First-principles data

## amorphous InGaZnO4 with one O atom replaced by Cl, O site originally coordinated by Zn (1.91 Å) and three In (2.16, 2.16 and 2.29 Å)
HSE06 results
remark: a learned potential made the glass; not checked against measurements; one site in one model
reaction energy ΔE for V_O (charge 0) + ½Cl2 → filled site (charge +1) with EF at the conduction band minimum (negative if favourable): -0.96 eV
reaction energy ΔE for V_O (charge +2) + ½Cl2 → filled site (charge +1) with EF at the conduction band minimum (negative if favourable): -1.90 eV